| Formula | System | Method | Remark | Quadrupole coupling C_Q of ¹⁷O [MHz] | Field-gradient asymmetry η |
|---|---|---|---|---|---|
| InGaZnO4 quenched into the amorphous state at 270 K ps⁻¹ | O atom (bonded to 1 In, 1 Ga and 1 Zn at 1.84 to 2.05 Å), pristine, quenched model 8 | r2SCAN | such values missed their lab check; a learned potential made the glass | 3.26 | 0.52 |